Relaxed structures from a DFT study of C on Si's site near the interface of SiO2 on the polar faces of 4H-SiC (model 3)

They can include metastable forms and reference structures, such as a clean host or a free molecule. Learned potentials proposed many of the starting structures, and made any amorphous part.

A periodic cell (C92H8O62Si118, charge -2), relaxed in HSE06:
280
Lattice="11.0972 0 0 -0.4268 11.089 0 -0.2774 0.1456 26.3739" pbc="T T T"
C 4.111 4.499 0.608
C 3.269 7.49 0.58
C 8.028 0.797 0.681
C 5.024 1.533 0.708
C 10.124 3.02 0.738
C 7.128 3.774 0.678
C 5.504 9.653 0.684
C 0.034 0.061 0.759
C 1.95 2.188 0.756
C 1.146 5.227 0.75
C 9.289 5.976 0.794
C 6.306 6.717 0.767
C 0.328 8.18 0.798
C 8.509 8.985 0.82
C 2.409 10.419 0.841
Si 3.707 2.757 1.248
Si 9.767 1.272 1.29
Si 6.732 2.036 1.318
Si 0.72 3.504 1.349
Si 8.841 4.251 1.329
Si 5.839 4.989 1.309
Si 2.859 5.747 1.269
Si 5.004 7.948 1.306
Si 4.183 10.892 1.294
Si -0.112 6.463 1.376
Si 8.022 7.211 1.358
Si 2.026 8.664 1.377
Si 10.224 9.452 1.419
Si 7.172 10.189 1.375
Si 1.621 0.551 1.633
C 9.724 1.282 3.206
C 6.722 2.029 3.202
C 3.716 2.767 3.167
C 0.741 3.505 3.234
C 8.848 4.244 3.217
C 5.852 4.987 3.194
C 2.879 5.738 3.176
C 8.01 7.223 3.235
C 5.003 7.949 3.198
C 7.161 10.17 3.243
C 4.164 10.895 3.202
C -0.104 6.467 3.253
C 2.035 8.673 3.259
C 10.171 9.433 3.288
C 1.609 0.55 3.417
Si 8.434 2.517 3.847
Si 5.431 3.263 3.827
Si 2.453 4.009 3.834
Si 7.57 5.482 3.844
Si 4.578 6.223 3.837
Si 6.296 0.305 3.857
Si 3.34 1.054 3.896
Si 0.305 1.799 3.917
Si 10.559 4.743 3.868
Si 1.605 6.951 3.876
Si 9.72 7.703 3.888
Si 6.717 8.44 3.857
Si 3.737 9.176 3.869
Si 8.873 10.659 3.885
Si 0.762 9.891 3.953
C 6.295 0.302 5.743
C 8.432 2.519 5.736
C 5.438 3.263 5.717
C 2.458 4.007 5.726
C 7.575 5.483 5.73
C 4.583 6.225 5.725
C 6.716 8.437 5.742
C 3.324 1.051 5.771
C 0.315 1.793 5.787
C 10.568 4.746 5.751
C 1.606 6.958 5.759
C 9.714 7.703 5.769
C 3.734 9.181 5.755
C 0.754 9.906 5.816
C 8.862 10.655 5.769
Si 1.606 0.557 6.415
Si 9.708 1.293 6.398
Si 6.718 2.031 6.362
Si 3.736 2.78 6.377
Si 0.754 3.52 6.392
Si 8.861 4.25 6.367
Si 5.864 4.992 6.354
Si 2.883 5.728 6.38
Si -0.1 6.472 6.395
Si 8.003 7.208 6.376
Si 5.009 7.945 6.38
Si 2.035 8.676 6.418
Si 10.138 9.422 6.424
Si 7.149 10.157 6.386
Si 4.165 10.901 6.396
C 6.714 2.028 8.233
C 3.728 2.779 8.241
C 8.872 4.255 8.236
C 5.865 4.994 8.224
C 8.01 7.212 8.249
C 1.599 0.555 8.293
C 9.711 1.289 8.262
C 0.76 3.519 8.263
C 2.879 5.732 8.253
C -0.095 6.482 8.271
C 5.006 7.946 8.256
C 2.027 8.683 8.293
C 10.138 9.426 8.303
C 7.148 10.151 8.265
C 4.153 10.9 8.266
Si 7.157 3.761 8.847
Si 10.983 0.066 8.943
Si 8.001 0.796 8.88
Si 4.994 1.546 8.893
Si 2.034 2.285 8.925
Si 10.152 3.013 8.895
Si 4.154 4.496 8.883
Si 1.175 5.242 8.916
Si 9.296 5.986 8.889
Si 6.302 6.722 8.872
Si 3.3 7.448 8.926
Si 8.435 8.925 8.932
Si 5.432 9.671 8.906
Si 2.451 10.406 8.935
Si 0.325 8.201 8.956
C 7.994 0.789 10.744
C 7.17 3.765 10.701
C 4.162 4.509 10.742
C 6.311 6.732 10.738
C 10.97 0.073 10.839
C 4.97 1.559 10.755
C 2.033 2.273 10.801
C 10.171 3.008 10.757
C 1.163 5.254 10.788
C 9.312 5.993 10.762
C 3.289 7.439 10.803
C 8.442 8.918 10.832
C 5.421 9.672 10.788
C 2.442 10.403 10.825
C 0.327 8.215 10.864
Si 6.692 2.038 11.292
Si 8.902 4.249 11.325
Si 5.874 4.994 11.298
Si 1.595 0.567 11.444
Si 9.67 1.323 11.436
Si 8.017 7.167 11.437
Si 4.999 7.925 11.387
Si 7.14 10.158 11.394
Si 4.143 10.934 11.424
Si 3.692 2.854 11.499
Si 0.806 3.534 11.466
Si 2.864 5.667 11.46
Si -0.087 6.475 11.467
Si 2.049 8.677 11.504
Si 10.141 9.447 11.517
C 6.676 2.022 13.102
C 8.965 4.259 13.141
C 5.877 5.008 13.104
C 2.478 3.998 13.248
C 1.591 0.584 13.316
C 9.628 1.353 13.347
C 2.845 5.554 13.344
C 8.025 7.12 13.35
C 4.994 7.884 13.256
C 7.121 10.134 13.263
C 4.133 10.952 13.33
C 3.661 2.932 13.414
C 0.913 3.577 13.356
C -0.064 6.488 13.367
C 2.078 8.667 13.451
C 10.145 9.469 13.462
Si 6.292 0.362 13.784
Si 4.587 6.101 13.83
Si 6.723 8.353 13.824
Si 0.298 1.847 13.882
Si 8.271 2.685 13.851
Si 5.588 3.343 13.898
Si 7.566 5.268 13.871
Si 3.274 1.154 13.963
Si 10.604 4.755 13.953
Si 1.652 6.887 14.049
Si 9.718 7.683 14.006
Si 3.829 9.178 13.97
Si 8.782 10.694 13.984
Si 0.805 9.975 14.055
C 7.163 3.761 15.087
O 6.428 0.554 15.403
O 4.822 5.921 15.446
O 6.693 8.244 15.446
O 0.042 1.66 15.469
O 10.21 4.909 15.538
H 9.693 7.673 15.484
O 3.174 1.036 15.606
O 4.217 9.138 15.597
O 8.443 10.672 15.617
O 1.662 6.981 15.71
O 1.015 10.172 15.701
H 7.202 3.768 16.17
Si 7.097 11.077 16.44
O 1.159 3.799 16.522
Si 5.54 8.718 16.474
Si 2.245 0.179 16.625
Si 0.483 2.395 16.843
Si 4.708 6.009 17.04
Si 10.703 4.636 17.101
Si 1.822 6.596 17.284
O 6.297 9.918 17.265
O 1.316 1.178 17.528
O 7.908 1.157 17.462
O 3.205 5.817 17.521
O 5.216 7.496 17.478
O 10.322 3.072 17.645
O 5.543 4.834 17.761
O 0.606 5.742 17.832
O 2.743 10.598 17.773
O 9.411 5.456 17.937
O 1.847 7.824 18.368
Si 7.642 1.66 18.941
O 7.078 3.166 19.014
Si 5.771 4.1 19.172
Si 9.693 6.242 19.307
O 10.53 7.668 19.421
Si 2.615 10.538 19.38
O 4.518 3.176 19.634
O 6.552 0.693 19.683
Si 0.943 8.202 19.663
O 9.015 1.535 19.788
O 1.211 9.813 19.802
O 8.227 6.679 19.896
O 3.876 9.623 19.874
O 3.11 0.932 20.062
O 6.026 5.232 20.296
O 10.414 5.208 20.371
O 5.936 7.881 20.473
Si 3.888 2.179 20.748
Si 6.852 6.563 20.695
Si 4.82 8.933 20.986
O 1.409 7.624 21.131
Si 6.306 0.601 21.284
Si 9.073 1.671 21.379
O 5.057 1.542 21.677
O 5.606 10.157 21.726
O 2.964 3.047 21.75
O 9.451 3.166 21.798
Si 10.373 4.49 21.792
O 10.143 0.652 22.026
O 7.627 1.223 21.989
O 3.862 8.124 22.005
O 2.829 5.698 22.087
O 7.195 6.395 22.283
Si 2.511 7.281 22.253
O 0.723 4.133 22.402
Si 2.317 4.253 22.598
O 9.675 5.483 22.847
O 8.764 9.635 23.28
Si 8.271 5.989 23.397
Si 9.509 11.06 23.461
O 2.063 7.604 23.824
O -0.122 11.034 24.137
O 2.702 4.196 24.194
O 8.674 7.271 24.282
Si 8.077 8.732 24.431
O 9.032 0.818 24.489
O 7.695 4.955 24.476
O 6.472 8.635 24.543
O 5.253 4.084 24.63
O 7.175 2.447 24.676
O 3.984 9.107 24.69
O 5.96 11.118 24.688
O 4.092 6.393 24.77
Si 3.186 7.726 25.036
Si 3.904 4.811 25.11
Si 7.596 1.002 25.204
Si 6.747 3.886 25.197
Si 5.397 9.682 25.206
Si 0.821 0.404 25.584
O 1.359 1.975 25.729
O 8.562 9.403 25.81
O 1.746 10.568 25.807
H 4.753 1.661 25.985
H 9.881 3.186 26.015
H 0.813 5.363 26.027
H 6.05 6.863 26.047
H 9.038 6.141 26.079
H 0.046 8.339 26.076

A periodic cell (C92H8O62Si118, charge -2), relaxed in HSE06:
280
Lattice="11.0972 0 0 -0.4268 11.089 0 -0.2774 0.1456 26.3739" pbc="T T T"
C 4.111 4.494 0.606
C 3.27 7.484 0.584
C 8.029 0.791 0.681
C 5.026 1.527 0.708
C 10.125 3.014 0.737
C 7.128 3.765 0.683
C 1.149 5.222 0.75
C 5.505 9.647 0.685
C 0.035 0.056 0.756
C 1.952 2.184 0.754
C 9.292 5.97 0.795
C 6.308 6.711 0.765
C 0.33 8.175 0.797
C 8.51 8.98 0.82
C 2.41 10.414 0.837
Si 3.709 2.752 1.248
Si 9.769 1.267 1.289
Si 6.733 2.029 1.322
Si 0.723 3.499 1.349
Si 8.844 4.245 1.33
Si 5.841 4.983 1.31
Si 2.861 5.742 1.271
Si 5.007 7.942 1.307
Si 4.184 10.886 1.294
Si -0.109 6.458 1.376
Si 8.025 7.206 1.357
Si 2.028 8.66 1.378
Si 10.226 9.447 1.418
Si 7.173 10.184 1.377
Si 1.623 0.546 1.631
C 9.728 1.278 3.204
C 6.727 2.023 3.203
C 3.721 2.763 3.166
C 0.746 3.5 3.232
C 8.853 4.239 3.216
C 5.856 4.982 3.194
C 2.884 5.734 3.176
C 8.014 7.219 3.234
C 5.007 7.944 3.198
C 7.165 10.165 3.243
C 4.168 10.89 3.201
C -0.099 6.462 3.252
C 2.04 8.669 3.259
C 10.175 9.429 3.287
C 1.614 0.545 3.415
Si 8.439 2.512 3.847
Si 5.436 3.258 3.827
Si 2.458 4.004 3.834
Si 7.576 5.477 3.844
Si 4.583 6.219 3.838
Si 6.3 0.3 3.858
Si 3.344 1.05 3.895
Si 0.31 1.795 3.916
Si 10.564 4.739 3.868
Si 1.61 6.947 3.876
Si 9.725 7.699 3.887
Si 6.722 8.435 3.857
Si 3.742 9.171 3.869
Si 8.878 10.655 3.885
Si 0.767 9.887 3.952
C 6.302 0.298 5.743
C 8.44 2.515 5.735
C 5.446 3.259 5.716
C 2.466 4.003 5.725
C 10.575 4.743 5.75
C 7.583 5.479 5.729
C 4.591 6.221 5.724
C 6.724 8.433 5.741
C 3.331 1.047 5.769
C 0.322 1.789 5.785
C 1.614 6.955 5.757
C 9.722 7.7 5.767
C 3.741 9.177 5.754
C 0.762 9.902 5.814
C 8.87 10.652 5.768
Si 1.613 0.553 6.414
Si 9.716 1.289 6.398
Si 6.726 2.027 6.363
Si 3.744 2.777 6.376
Si 0.762 3.517 6.391
Si 8.869 4.247 6.367
Si 5.873 4.988 6.353
Si 2.891 5.724 6.379
Si -0.093 6.469 6.394
Si 8.011 7.204 6.376
Si 5.018 7.942 6.38
Si 2.042 8.673 6.418
Si 10.146 9.418 6.424
Si 7.157 10.154 6.386
Si 4.173 10.898 6.397
C 6.725 2.026 8.233
C 3.738 2.776 8.239
C 8.882 4.252 8.235
C 5.876 4.991 8.222
C 8.02 7.209 8.248
C 1.609 0.552 8.29
C 9.722 1.286 8.261
C 0.77 3.516 8.261
C 2.89 5.729 8.25
C -0.085 6.48 8.268
C 5.017 7.943 8.254
C 2.038 8.68 8.291
C 10.149 9.424 8.302
C 7.158 10.149 8.264
C 4.163 10.897 8.266
Si 7.168 3.759 8.848
Si 10.994 0.064 8.943
Si 8.013 0.794 8.881
Si 5.005 1.544 8.894
Si 2.045 2.282 8.923
Si 10.162 3.01 8.894
Si 4.166 4.493 8.881
Si 1.186 5.241 8.911
Si 9.307 5.983 8.888
Si 6.313 6.719 8.871
Si 3.312 7.446 8.925
Si 8.446 8.922 8.931
Si 5.443 9.669 8.905
Si 2.461 10.404 8.935
Si 0.336 8.198 8.955
C 8.009 0.789 10.745
C 7.184 3.764 10.703
C 4.177 4.507 10.737
C 6.324 6.729 10.737
C -0.113 0.071 10.839
C 4.982 1.559 10.754
C 2.045 2.271 10.796
C 10.182 3.006 10.755
C 1.178 5.255 10.78
C 9.326 5.99 10.761
C 3.303 7.437 10.8
C 8.456 8.915 10.83
C 5.436 9.67 10.784
C 2.454 10.403 10.824
C 0.341 8.213 10.863
Si 6.704 2.036 11.292
Si 8.917 4.247 11.327
Si 5.886 4.993 11.298
Si 1.608 0.568 11.449
Si 9.685 1.321 11.441
Si 8.03 7.165 11.434
Si 5.012 7.923 11.386
Si 7.154 10.157 11.393
Si 4.159 10.932 11.42
Si 3.699 2.857 11.503
Si 0.82 3.535 11.453
Si 2.879 5.662 11.455
Si -0.073 6.473 11.463
Si 2.064 8.677 11.502
Si 10.154 9.445 11.514
C 6.692 2.023 13.102
C 8.985 4.258 13.148
C 5.89 5.006 13.105
C 2.499 3.997 13.23
C 1.606 0.588 13.322
C 0.936 3.585 13.335
C 2.862 5.553 13.335
C 8.04 7.118 13.346
C 5.01 7.882 13.255
C 7.139 10.133 13.261
C 4.154 10.949 13.318
C 9.65 1.353 13.354
C 3.677 2.929 13.416
C -0.048 6.485 13.367
C 2.094 8.667 13.447
C 10.159 9.467 13.457
Si 6.308 0.36 13.78
Si 4.599 6.1 13.831
Si 6.739 8.353 13.82
Si 0.322 1.865 13.897
Si 8.289 2.679 13.854
Si 5.597 3.341 13.896
Si 10.635 4.749 13.939
Si 7.578 5.268 13.867
Si 3.295 1.145 13.968
Si 1.673 6.885 14.039
Si 9.733 7.684 13.997
Si 3.847 9.179 13.967
Si 8.801 10.695 13.984
Si 0.818 9.974 14.054
C 7.176 3.761 15.088
O 6.45 0.554 15.398
O 6.717 8.245 15.443
O 0.058 1.786 15.481
O 10.256 4.892 15.547
O 4.819 5.928 15.451
H 9.707 7.667 15.477
O 3.243 0.941 15.595
O 4.241 9.135 15.594
O 8.465 10.674 15.617
O 1.684 6.986 15.698
O 1.002 10.162 15.697
H 7.192 3.761 16.171
O 1.766 3.659 16.326
Si 7.119 11.08 16.435
Si 5.564 8.719 16.471
Si 2.26 0.156 16.619
Si 0.791 2.54 16.749
Si 4.713 6.019 17.044
Si 10.503 4.762 17.144
Si 1.821 6.562 17.256
O 6.321 9.921 17.262
O 1.36 1.182 17.493
O 7.916 1.167 17.462
O 5.251 7.498 17.477
O 10.617 3.216 17.601
O 3.223 5.862 17.568
O 0.601 5.667 17.734
O 5.549 4.842 17.765
O 2.732 10.542 17.775
O 9.303 5.541 17.984
O 1.773 7.777 18.362
Si 7.623 1.651 18.941
O 7.059 3.159 19.011
Si 5.746 4.09 19.168
Si 9.619 6.284 19.392
O 10.492 7.666 19.444
Si 2.588 10.527 19.375
O 4.495 3.164 19.621
O 6.542 0.677 19.681
Si 0.919 8.188 19.67
O 9.003 1.56 19.784
O 1.189 9.794 19.806
O 3.846 9.617 19.887
O 8.174 6.712 19.981
O 3.083 0.921 20.058
O 6.002 5.207 20.313
O 10.361 5.194 20.365
O 5.872 7.86 20.51
Si 3.861 2.172 20.735
Si 6.781 6.548 20.749
Si 4.777 8.938 21.011
O 1.373 7.605 21.141
Si 6.286 0.598 21.282
Si 9.058 1.665 21.379
O 5.036 1.541 21.663
O 2.941 3.047 21.738
O 5.584 10.157 21.733
O 9.443 3.155 21.817
Si 10.351 4.484 21.8
O 10.126 0.639 22.018
O 7.61 1.22 21.982
O 3.812 8.148 22.033
O 2.82 5.702 22.091
O 7.126 6.368 22.333
Si 2.477 7.279 22.269
O 0.709 4.154 22.398
Si 2.308 4.254 22.594
O 9.64 5.494 22.827
O 8.763 9.625 23.279
Si 8.244 5.981 23.415
Si 9.503 11.054 23.458
O 2.037 7.593 23.844
O -0.127 11.038 24.132
O 2.701 4.188 24.187
O 8.66 7.266 24.286
Si 8.07 8.73 24.432
O 9.022 0.811 24.482
O 7.709 4.938 24.501
O 6.464 8.633 24.538
O 5.255 4.087 24.628
O 7.165 2.437 24.676
O 3.974 9.1 24.694
O 5.952 11.112 24.688
O 4.081 6.389 24.766
Si 3.176 7.72 25.043
Si 3.902 4.807 25.108
Si 7.59 0.994 25.205
Si 6.743 3.874 25.207
Si 5.389 9.677 25.207
Si 0.82 0.4 25.581
O 1.36 1.971 25.726
O 8.556 9.401 25.809
O 1.745 10.563 25.803
H 4.756 1.655 25.985
H 9.883 3.181 26.014
H 0.817 5.359 26.026
H 6.051 6.858 26.046
H 9.043 6.135 26.08
H 0.05 8.334 26.075

A periodic cell (C91H8O62Si119), relaxed in r2SCAN:
280
Lattice="11.0972 0 0 -0.4268 11.089 0 -0.2774 0.1456 26.3739" pbc="T T T"
C 4.119 4.498 0.605
C 3.269 7.486 0.586
C 0.03 0.055 0.734
C 8.024 0.791 0.661
C 5.021 1.528 0.688
C 1.951 2.187 0.74
C 10.121 3.015 0.717
C 7.128 3.767 0.669
C 1.148 5.224 0.734
C 5.502 9.647 0.667
C 9.29 5.968 0.786
C 6.306 6.712 0.751
C 0.325 8.175 0.78
C 8.501 8.989 0.812
C 2.406 10.411 0.827
Si 3.708 2.753 1.227
Si 9.763 1.266 1.263
Si 6.729 2.029 1.299
Si 0.718 3.5 1.324
Si 8.841 4.244 1.313
Si 5.844 4.984 1.299
Si 2.858 5.74 1.26
Si 8.022 7.207 1.331
Si 5.007 7.943 1.294
Si 4.18 10.886 1.27
Si -0.112 6.458 1.358
Si 2.021 8.659 1.363
Si 10.222 9.449 1.395
Si 7.165 10.188 1.363
Si 1.616 0.546 1.606
C 9.72 1.277 3.189
C 6.717 2.022 3.189
C 3.713 2.761 3.155
C 0.737 3.499 3.218
C 8.845 4.237 3.207
C 5.851 4.982 3.187
C 2.875 5.731 3.17
C -0.106 6.46 3.242
C 8.007 7.218 3.218
C 5.001 7.942 3.19
C 7.155 10.165 3.233
C 4.159 10.888 3.187
C 2.03 8.666 3.251
C 10.167 9.427 3.273
C 1.604 0.543 3.397
Si 6.29 0.299 3.841
Si 8.429 2.509 3.829
Si 5.427 3.256 3.81
Si 2.449 4.001 3.818
Si 7.569 5.476 3.829
Si 4.575 6.216 3.824
Si 6.715 8.433 3.84
Si 3.334 1.047 3.874
Si 0.301 1.793 3.895
Si 10.556 4.736 3.851
Si 1.601 6.944 3.863
Si 9.716 7.697 3.869
Si 3.733 9.17 3.852
Si 0.757 9.886 3.935
Si 8.87 10.654 3.865
C 6.289 0.294 5.735
C 8.425 2.511 5.729
C 5.432 3.255 5.71
C 2.452 3.999 5.723
C 10.562 4.739 5.745
C 7.57 5.475 5.725
C 4.577 6.216 5.721
C 6.711 8.428 5.734
C 3.729 9.173 5.749
C 3.318 1.042 5.761
C 0.309 1.785 5.775
C 1.6 6.95 5.756
C 9.708 7.695 5.76
C 0.749 9.9 5.808
C 8.858 10.648 5.758
Si 6.711 2.022 6.346
Si 5.858 4.983 6.34
Si 1.599 0.55 6.397
Si 9.702 1.285 6.38
Si 3.73 2.77 6.358
Si 0.747 3.511 6.374
Si 8.855 4.242 6.353
Si 2.877 5.72 6.369
Si -0.108 6.465 6.381
Si 7.997 7.2 6.362
Si 5.004 7.936 6.364
Si 2.029 8.669 6.402
Si 10.132 9.414 6.406
Si 7.145 10.148 6.366
Si 4.16 10.893 6.38
C 6.704 2.019 8.229
C 3.72 2.766 8.237
C 8.865 4.245 8.237
C 5.858 4.982 8.225
C 8 7.201 8.248
C 1.592 0.549 8.291
C 9.704 1.282 8.258
C 0.751 3.509 8.26
C 2.872 5.721 8.262
C -0.107 6.476 8.271
C 4.999 7.933 8.251
C 2.021 8.673 8.291
C 10.131 9.417 8.297
C 7.143 10.141 8.254
C 4.149 10.89 8.264
Si 7.151 3.751 8.835
Si 10.975 0.054 8.926
Si 7.992 0.785 8.859
Si 4.986 1.536 8.876
Si 2.027 2.279 8.907
Si 10.143 3.004 8.88
Si 4.149 4.479 8.87
Si 1.159 5.234 8.898
Si 9.284 5.978 8.882
Si 6.293 6.71 8.864
Si 3.296 7.443 8.913
Si 0.316 8.195 8.942
Si 8.428 8.914 8.917
Si 5.431 9.656 8.884
Si 2.443 10.397 8.918
C 7.979 0.779 10.729
C 7.163 3.752 10.7
C 6.296 6.712 10.743
C 10.963 0.061 10.835
C 4.967 1.537 10.768
C 2.028 2.277 10.811
C 10.155 2.995 10.769
C 4.149 4.471 10.754
C 1.144 5.237 10.79
C 9.295 5.984 10.77
C 3.288 7.444 10.824
C 8.433 8.906 10.832
C 5.426 9.648 10.77
C 2.436 10.397 10.815
C 0.317 8.211 10.866
Si 6.695 2.029 11.288
Si 8.884 4.245 11.327
Si 5.871 4.978 11.303
Si 1.587 0.551 11.435
Si 9.648 1.294 11.414
Si 0.759 3.51 11.431
Si 2.863 5.693 11.394
Si 7.995 7.16 11.438
Si 5.01 7.916 11.402
Si 7.137 10.149 11.381
Si 4.152 10.887 11.396
Si 3.716 2.782 11.479
Si -0.112 6.485 11.464
Si 2.028 8.688 11.508
Si 10.125 9.438 11.516
C 6.668 2.017 13.101
C 5.931 4.963 13.111
C 8.969 4.238 13.158
C 7.127 10.146 13.25
C 1.573 0.576 13.318
C 9.586 1.308 13.323
C 5.033 7.907 13.283
C 4.168 10.881 13.279
C 0.831 3.483 13.357
C -0.156 6.522 13.373
C 7.973 7.122 13.366
C 3.613 2.794 13.488
C 2.045 8.744 13.457
C 10.116 9.467 13.484
Si 2.798 5.441 13.729
Si 6.295 0.349 13.773
Si 0.213 1.768 13.831
Si 3.319 1.002 13.931
Si 8.268 2.65 13.859
Si 5.606 3.321 13.932
Si 10.582 4.763 13.915
Si 7.587 5.246 13.891
Si 6.732 8.412 13.851
Si 4.882 6.167 13.992
Si 9.633 7.697 14.017
Si 3.83 9.158 13.99
Si 8.756 10.687 13.998
C 2.284 3.639 14.067
Si 0.761 10.008 14.075
Si 1.419 7.139 14.2
C 7.184 3.724 15.121
O 6.418 0.583 15.388
O 0.004 1.768 15.441
O 3.428 0.757 15.545
O 2.086 3.385 15.516
O 10.332 4.877 15.547
H 9.604 7.657 15.496
O 6.723 8.426 15.479
O 5.409 6.04 15.551
O 4.197 9.126 15.63
O 8.439 10.747 15.633
O 0.962 10.246 15.718
O 1.273 7.473 15.821
H 7.223 3.727 16.206
Si 0.995 2.535 16.448
Si 5.557 8.838 16.527
Si 7.096 11.173 16.459
Si 2.392 0.109 16.6
O 3.229 6.132 16.954
Si 4.822 6.174 17.044
Si 10.636 4.842 17.133
Si 1.815 6.834 17.206
O 1.689 1.384 17.327
O 6.274 10.054 17.321
O 7.895 1.275 17.468
O 0.027 3.34 17.466
O 0.805 5.681 17.614
O 5.28 7.638 17.58
O 2.706 10.468 17.825
O 5.335 4.955 17.94
O 9.435 5.482 18.017
O 1.895 7.766 18.523
Si 7.564 1.722 18.966
O 6.966 3.224 18.985
Si 5.657 4.126 19.279
O 10.532 7.606 19.444
Si 2.576 10.497 19.44
Si 9.65 6.228 19.461
O 6.51 0.717 19.698
O 4.424 3.169 19.698
O 8.953 1.691 19.802
Si 0.927 8.176 19.771
O 3.837 9.597 19.938
O 1.157 9.789 19.86
O 8.174 6.613 19.979
O 3.05 0.909 20.067
O 10.417 5.132 20.392
O 5.977 5.191 20.45
O 5.898 7.855 20.505
Si 3.815 2.141 20.802
Si 6.79 6.543 20.807
Si 4.79 8.907 21.046
O 1.346 7.597 21.23
Si 6.266 0.587 21.309
Si 9.022 1.71 21.411
O 4.995 1.496 21.706
O 5.599 10.136 21.748
O 2.887 2.992 21.808
O 9.38 3.194 21.904
Si 10.349 4.481 21.868
O 10.104 0.663 21.987
O 7.581 1.23 22.001
O 3.831 8.084 22.049
O 2.792 5.658 22.109
Si 2.482 7.239 22.325
O 7.156 6.444 22.383
O 0.682 4.111 22.489
Si 2.284 4.221 22.66
O 9.671 5.583 22.814
O 8.743 9.634 23.25
Si 9.497 11.061 23.431
Si 8.277 6.019 23.455
O 2.023 7.575 23.877
O -0.128 11.031 24.097
O 2.699 4.18 24.239
O 8.682 7.291 24.347
Si 8.059 8.751 24.424
O 9.026 0.832 24.455
O 7.761 4.922 24.493
O 6.452 8.621 24.515
O 5.275 4.125 24.604
O 7.149 2.436 24.657
O 3.961 9.108 24.68
O 5.954 11.108 24.657
O 4.089 6.402 24.76
Si 3.919 4.821 25.117
Si 3.176 7.726 25.06
Si 7.59 0.994 25.182
Si 6.757 3.881 25.192
Si 5.384 9.677 25.186
Si 0.816 0.395 25.551
O 1.358 1.968 25.693
O 8.528 9.465 25.788
O 1.738 10.548 25.775
H 4.75 1.657 25.963
H 9.875 3.185 25.993
H 0.818 5.365 26.009
H 6.045 6.855 26.03
H 9.051 6.126 26.072
H 0.046 8.33 26.056
